r2SCAN ΔSCF predicts that Mg_B–S_N in c-boron nitride (charge 0, atom: Mg with 6 N at 1.79 to 2.44 Å, 1 S at 2.16 Å and 3 B at 2.16 Å, part of the defect) (remark: such values missed their lab check, which had only other elements; the frozen core may make Mg's shifts 10 to 20% too large) has a Mg 2p core-level shift with respect to Mg_B in the -1 charge state of 1.26 eV, an initial-state contribution to the Mg 2p core-level shift relative to substitutional Mg on the B site in charge state -1 of 1.35 eV and a core-hole screening contribution to the Mg 2p binding-energy shift with respect to substitutional Mg_B with charge -1 of -0.09 eV. HSE06 ΔSCF on r2SCAN geometries gives Mg on Al's site next to a vacancy of O in rhombohedral LaAlO3 (R-3c) (charge +1, atom: Mg with 5 O at 1.90 to 1.97 Å, part of the defect) (remark: such values missed their lab check, which had only other elements; the frozen core may make Mg's shifts 10 to 20% too large) a Mg 2p core-level shift with respect to Mg_Al in the -1 charge state of 0.67 eV. r2SCAN ΔSCF gives Mg_Ga–V_Ga in GaP (gallium phosphide) (charge -2, atom: Mg with 4 P at 2.47 to 2.69 Å, part of the defect) (remark: such values missed their lab check, which had only other elements; one k-point can split like atoms by about 0.3 eV; the frozen core may make Mg's shifts 10 to 20% too large) a Mg 2p core-level shift with respect to Mg_Ga in the -1 charge state of 0.65 eV, an initial-state contribution to the Mg 2p core-level shift relative to substitutional Mg on the Ga site in charge state -1 of 0.70 eV and a core-hole screening contribution to the Mg 2p binding-energy shift with respect to substitutional Mg_Ga with charge -1 of -0.05 eV.